DFT results

crystal; space group; theory; electron effective mass [electron masses]
monoclinic Ga₆AlInAs₇Sb; Cm; r²SCAN; 0.06